[r2SCAN meta-GGA] amorphous-phase In₂O₃, In atom (bonded to 5 O; 3.61 Å from the defect) at an O vacancy (charge 0; the missing O was bonded to 4 In; nearest metals In at 1.9 Å, In at 2.0 Å, In at 2.4 Å, In at 2.5 Å and In at 3.6 Å) (remark: not checked against measurements; a learned potential made the glass; it may ionize in a larger cell; with the core hole its sign may differ): initial-state In 1s binding-energy shift (relative to its element's mean in the defect-free film) = -0.05 eV, initial-state In 1s binding-energy shift (relative to the same atom without the defect) = 0.01 eV
[r2SCAN meta-GGA] amorphous In-Ga-Zn oxide (In:Ga:Zn = 2:1:3), In atom (bonded to 6 O; 2.65 Å from the defect) at interstitial H (charge -1; as H on metal; nearest metals Zn at 1.7 Å, Ga at 1.8 Å, In at 2.6 Å, Ga at 3.0 Å and Zn at 3.0 Å) (remark: not checked against measurements; a learned potential made the glass; usually not the lowest form at this charge; without the cell's charged background, about 0.2 eV higher per unit of positive charge; with the core hole its sign may differ): initial-state In 1s binding-energy shift (relative to its element's mean in the defect-free film) = -0.27 eV, initial-state In 1s binding-energy shift (relative to the same atom without the defect) = -0.04 eV
[r2SCAN meta-GGA] amorphous-phase InGaZnO₄, In atom (bonded to 5 O; to 6 O without the defect; 3.79 Å from the defect) at an O vacancy with one H 2.3 Å away (charge -1; as H on metal; the missing O was bonded to 3 In and 1 Ga; the metals nearest to the vacant site are In at 1.9 Å, In at 1.9 Å, Ga at 2.1 Å, In at 2.6 Å and Ga at 3.6 Å) (remark: not checked against measurements; a learned potential made the glass; it may ionize in a larger cell; metals trap two of the electrons, and in HSE06 such forms are almost never as stable as charge +1; without the cell's charged background, about 0.2 eV higher per unit of positive charge; with the core hole its sign may differ): initial-state In 1s binding-energy shift (relative to its element's mean in the defect-free film) = 0.08 eV, initial-state In 1s binding-energy shift (relative to the same atom without the defect) = 0.16 eV
[r2SCAN meta-GGA] amorphous In-Zn oxide (In:Zn = 2:1), In atom (bonded to 6 O; 3.05 Å from the defect) at an O vacancy holding two H (charge +2; as one H on metal and a hydroxyl; the missing O was bonded to 4 In; nearest metals In at 1.9 Å, In at 2.0 Å, In at 2.4 Å, In at 2.6 Å and In at 3.3 Å) (remark: not checked against measurements; a learned potential made the glass; includes a lasting rearrangement of the glass; without the cell's charged background, about 0.2 eV higher per unit of positive charge; with the core hole its sign may differ): initial-state In 1s binding-energy shift (relative to its element's mean in the defect-free film) = 0.10 eV, initial-state In 1s binding-energy shift (relative to the same atom without the defect) = 0.17 eV
[r2SCAN meta-GGA] amorphous InGaZnO_x (In/Ga/Zn molar ratio 2/1/2), In atom (bonded to 6 O; 2.63 Å from the defect) at interstitial H (charge -1; as a hydroxyl; nearest metals Ga at 2.3 Å, Ga at 2.5 Å, Ga at 2.6 Å, Zn at 2.6 Å and In at 2.6 Å) (remark: not checked against measurements; a learned potential made the glass; metals trap two of the electrons, and in HSE06 such forms are almost never as stable as charge +1; includes a lasting rearrangement of the glass; without the cell's charged background, about 0.2 eV higher per unit of positive charge; with the core hole its sign may differ): initial-state In 1s binding-energy shift (relative to its element's mean in the defect-free film) = 0.01 eV, initial-state In 1s binding-energy shift (relative to the same atom without the defect) = 0.02 eV
[r2SCAN meta-GGA] a-In-Zn-O (cation ratio In:Zn = 5:1), In atom (bonded to 5 O; 3.83 Å from the defect) at an O vacancy (charge 0; the missing O was bonded to 1 In and 2 Zn; nearest metals Zn at 1.6 Å, Zn at 1.6 Å, In at 1.8 Å, In at 3.1 Å and In at 3.6 Å) (remark: not checked against measurements; a learned potential made the glass; with the core hole its sign may differ): initial-state In 1s binding-energy shift (relative to its element's mean in the defect-free film) = 0.06 eV, initial-state In 1s binding-energy shift (relative to the same atom without the defect) = 0.04 eV
[r2SCAN meta-GGA] amorphous In-Zn oxide (In:Zn = 1:2), In atom (bonded to 4 O and 1 H; to 5 O without the defect; 1.86 Å from the defect) at an O vacancy with one H 2.9 Å away (charge -1; as H on metal; the missing O was bonded to 1 In and 3 Zn; the metals nearest to the vacant site are Zn at 1.5 Å, Zn at 1.6 Å, Zn at 1.9 Å, In at 2.7 Å and In at 2.9 Å) (remark: not checked against measurements; a learned potential made the glass; metals trap two of the electrons, and in HSE06 such forms are almost never as stable as charge +1; without the cell's charged background, about 0.2 eV higher per unit of positive charge; with the core hole its sign may differ): initial-state In 1s binding-energy shift (relative to its element's mean in the defect-free film) = 0.36 eV, initial-state In 1s binding-energy shift (relative to the same atom without the defect) = 0.20 eV
[r2SCAN meta-GGA] amorphous InGaZnO_x (In/Ga/Zn molar ratio 1/3/6), In atom (with a share of the trapped electrons; neighbours O at 2.06, 2.13 and 2.15 Å; nearest metal In at 2.84 Å; 3.14 Å from the defect) at interstitial H (charge -1; as a hydroxyl; nearest metals Zn at 2.5 Å, Zn at 2.6 Å, In at 2.7 Å, In at 2.8 Å and In at 3.1 Å) (remark: not checked against measurements; a learned potential made the glass; metals trap two of the electrons, and in HSE06 such forms are almost never as stable as charge +1; without the cell's charged background, about 0.2 eV higher per unit of positive charge; with the core hole its sign may differ): initial-state In 1s binding-energy shift (relative to its element's mean in the defect-free film) = 0.31 eV, initial-state In 1s binding-energy shift (relative to the same atom without the defect) = 0.58 eV
[r2SCAN meta-GGA] a-In-Ga-O (cation ratio In:Ga = 1:1), In atom (bonded to 5 O; 3.38 Å from the defect) at an O vacancy with one H 2.1 Å away (charge -1; as H on metal; the missing O was bonded to 2 In and 1 Ga; the metals nearest to the vacant site are Ga at 1.6 Å, In at 2.0 Å, In at 2.2 Å, In at 3.7 Å and Ga at 3.7 Å) (remark: not checked against measurements; a learned potential made the glass; it may ionize in a larger cell; metals trap two of the electrons, and in HSE06 such forms are almost never as stable as charge +1; without the cell's charged background, about 0.2 eV higher per unit of positive charge; with the core hole its sign may differ): initial-state In 1s binding-energy shift (relative to its element's mean in the defect-free film) = -0.09 eV, initial-state In 1s binding-energy shift (relative to the same atom without the defect) = 0.02 eV
[r2SCAN meta-GGA] amorphous In-Ga-Zn oxide (In:Ga:Zn = 4:2:3), In atom (bonded to 6 O; 3.69 Å from the defect) at an O vacancy with one H 3.7 Å away (charge -1; as H on metal; the missing O was bonded to 1 In, 1 Ga and 2 Zn; the metals nearest to the vacant site are Zn at 1.6 Å, In at 2.0 Å, In at 2.2 Å, Zn at 2.3 Å and Ga at 3.0 Å) (remark: not checked against measurements; a learned potential made the glass; it may ionize in a larger cell; metals trap two of the electrons, and in HSE06 such forms are almost never as stable as charge +1; without the cell's charged background, about 0.2 eV higher per unit of positive charge; with the core hole its sign may differ): initial-state In 1s binding-energy shift (relative to its element's mean in the defect-free film) = -0.18 eV, initial-state In 1s binding-energy shift (relative to the same atom without the defect) = 0.06 eV
[r2SCAN meta-GGA] amorphous InGaZnO_x (In/Ga/Zn molar ratio 10/1/1), In atom (bonded to 6 O; 2.65 Å from the defect) at two interstitial H from a split H2 (charge 0; as one H on metal and a hydroxyl; the metals nearest to either H are In at 1.9 Å, In at 2.0 Å, In at 2.5 Å, In at 2.6 Å and In at 2.7 Å) (remark: not checked against measurements; a learned potential made the glass; with the core hole its sign may differ): initial-state In 1s binding-energy shift (relative to its element's mean in the defect-free film) = 0.38 eV, initial-state In 1s binding-energy shift (relative to the same atom without the defect) = 0.47 eV
[r2SCAN meta-GGA] amorphous In-Ga-Zn oxide (In:Ga:Zn = 4:1:1), In atom (neighbours O at 2.03, 2.08, 2.09 and 2.10 Å; nearest metal In at 3.13 Å; 2.41 Å from the defect) at an O vacancy (charge +2; the missing O was bonded to 4 In; nearest metals In at 2.2 Å, In at 2.4 Å, In at 2.5 Å, In at 2.7 Å and In at 3.6 Å) (remark: not checked against measurements; a learned potential made the glass; without the cell's charged background, about 0.2 eV higher per unit of positive charge; with the core hole its sign may differ): initial-state In 1s binding-energy shift (relative to its element's mean in the defect-free film) = 0.81 eV, initial-state In 1s binding-energy shift (relative to the same atom without the defect) = 0.60 eV
[r2SCAN meta-GGA] amorphous InGaZnO_x (In/Ga/Zn molar ratio 2/3/1), In atom (bonded to 7 O; 2.60 Å from the defect) at interstitial H (charge -1; as a hydroxyl; nearest metals Zn at 2.2 Å, In at 2.4 Å, In at 2.6 Å, In at 2.8 Å and Ga at 3.3 Å) (remark: not checked against measurements; a learned potential made the glass; metals trap two of the electrons, and in HSE06 such forms are almost never as stable as charge +1; without the cell's charged background, about 0.2 eV higher per unit of positive charge; with the core hole its sign may differ): initial-state In 1s binding-energy shift (relative to its element's mean in the defect-free film) = -0.21 eV, initial-state In 1s binding-energy shift (relative to the same atom without the defect) = -0.11 eV
[r2SCAN meta-GGA] a-In-Ga-O (cation ratio In:Ga = 3:1), In atom (with a share of the trapped electrons; neighbours O at 2.06, 2.12, 2.18 and 2.38 Å; nearest metal In at 2.71 Å; 3.91 Å from the defect) at interstitial H (charge -1; as a hydroxyl; nearest metals In at 2.4 Å, Ga at 2.6 Å, In at 2.6 Å, In at 2.7 Å and In at 2.8 Å) (remark: not checked against measurements; a learned potential made the glass; it may ionize in a larger cell; metals trap two of the electrons, and in HSE06 such forms are almost never as stable as charge +1; without the cell's charged background, about 0.2 eV higher per unit of positive charge; with the core hole its sign may differ): initial-state In 1s binding-energy shift (relative to its element's mean in the defect-free film) = -0.14 eV, initial-state In 1s binding-energy shift (relative to the same atom without the defect) = 0.32 eV
[r2SCAN meta-GGA] a-In-Ga-O (cation ratio In:Ga = 2:1), In atom (bonded to 5 O; 2.32 Å from the defect) at an O vacancy with one H 4.3 Å away (charge -1; as H on metal; the missing O was bonded to 2 In and 1 Ga; the metals nearest to the vacant site are In at 1.8 Å, In at 2.0 Å, In at 2.2 Å, In at 2.3 Å and In at 3.8 Å) (remark: not checked against measurements; a learned potential made the glass; it may ionize in a larger cell; metals trap two of the electrons, and in HSE06 such forms are almost never as stable as charge +1; without the cell's charged background, about 0.2 eV higher per unit of positive charge; with the core hole its sign may differ): initial-state In 1s binding-energy shift (relative to its element's mean in the defect-free film) = 0.05 eV, initial-state In 1s binding-energy shift (relative to the same atom without the defect) = 0.14 eV
[r2SCAN meta-GGA] amorphous In-Ga-Zn oxide (In:Ga:Zn = 3:1:1), In atom (bonded to 6 O; 3.46 Å from the defect) at interstitial H (charge -1; as a hydroxyl; nearest metals Zn at 2.4 Å, Zn at 2.7 Å, In at 2.7 Å, In at 2.9 Å and In at 2.9 Å) (remark: not checked against measurements; a learned potential made the glass; metals trap two of the electrons, and in HSE06 such forms are almost never as stable as charge +1; includes a lasting rearrangement of the glass; without the cell's charged background, about 0.2 eV higher per unit of positive charge; with the core hole its sign may differ): initial-state In 1s binding-energy shift (relative to its element's mean in the defect-free film) = 0.20 eV, initial-state In 1s binding-energy shift (relative to the same atom without the defect) = 0.14 eV
[r2SCAN meta-GGA] amorphous InGaZnO_x (In/Ga/Zn molar ratio 1/4/1), In atom (neighbours O at 2.05, 2.11, 2.12, 2.16 and 2.19 Å; nearest metal Zn at 2.91 Å), quenched sample no. 8, free of defects (remark: not checked against measurements; a learned potential made the glass): initial-state In 1s binding-energy shift (relative to its element's mean in the defect-free film) = -0.35 eV
[r2SCAN meta-GGA] amorphous InGaZnO_x (In/Ga/Zn molar ratio 3/2/1), In atom (bonded to 5 O; 3.91 Å from the defect) at an O vacancy holding one H (charge -1; as H on metal; the missing O was bonded to 1 In and 2 Ga; nearest metals Ga at 1.8 Å, In at 2.4 Å, Ga at 2.8 Å, In at 3.4 Å and Ga at 3.5 Å) (remark: not checked against measurements; a learned potential made the glass; it may ionize in a larger cell; metals trap two of the electrons, and in HSE06 such forms are almost never as stable as charge +1; without the cell's charged background, about 0.2 eV higher per unit of positive charge; with the core hole its sign may differ): initial-state In 1s binding-energy shift (relative to its element's mean in the defect-free film) = 0.30 eV, initial-state In 1s binding-energy shift (relative to the same atom without the defect) = -0.29 eV
[r2SCAN meta-GGA] a-In-Zn-O (cation ratio In:Zn = 1:1), In atom (with a share of the trapped electrons; neighbours O at 2.08, 2.11 and 2.28 Å; nearest metal In at 2.82 Å; 3.17 Å from the defect) at interstitial H (charge -1; as a hydroxyl; nearest metals In at 2.6 Å, In at 2.7 Å, In at 3.2 Å, In at 3.2 Å and In at 3.4 Å) (remark: not checked against measurements; a learned potential made the glass; it may ionize in a larger cell; metals trap two of the electrons, and in HSE06 such forms are almost never as stable as charge +1; without the cell's charged background, about 0.2 eV higher per unit of positive charge; with the core hole its sign may differ): initial-state In 1s binding-energy shift (relative to its element's mean in the defect-free film) = 0.16 eV, initial-state In 1s binding-energy shift (relative to the same atom without the defect) = 0.25 eV
[r2SCAN meta-GGA] amorphous In-Zn oxide (In:Zn = 1:3), In atom (bonded to 6 O; 3.64 Å from the defect) at an O vacancy with one H 3.4 Å away (charge -1; as H on metal; the missing O was bonded to 3 In and 1 Zn; the metals nearest to the vacant site are In at 1.7 Å, Zn at 2.0 Å, Zn at 2.2 Å, Zn at 2.7 Å and Zn at 3.0 Å) (remark: not checked against measurements; a learned potential made the glass; it may ionize in a larger cell; metals trap two of the electrons, and in HSE06 such forms are almost never as stable as charge +1; without the cell's charged background, about 0.2 eV higher per unit of positive charge; with the core hole its sign may differ): initial-state In 1s binding-energy shift (relative to its element's mean in the defect-free film) = -0.09 eV, initial-state In 1s binding-energy shift (relative to the same atom without the defect) = 0.06 eV
[r2SCAN meta-GGA] amorphous InGaZnO_x (In/Ga/Zn molar ratio 5/1/6), In atom (bonded to 6 O; 3.63 Å from the defect) at interstitial H (charge -1; as a hydroxyl; nearest metals Zn at 2.4 Å, In at 2.4 Å, Zn at 2.4 Å, In at 2.5 Å and Zn at 2.9 Å) (remark: not checked against measurements; a learned potential made the glass; the structure isn't a minimum in HSE06; it may ionize in a larger cell; metals trap two of the electrons, and in HSE06 such forms are almost never as stable as charge +1; without the cell's charged background, about 0.2 eV higher per unit of positive charge; with the core hole its sign may differ): initial-state In 1s binding-energy shift (relative to its element's mean in the defect-free film) = -0.33 eV, initial-state In 1s binding-energy shift (relative to the same atom without the defect) = 0.01 eV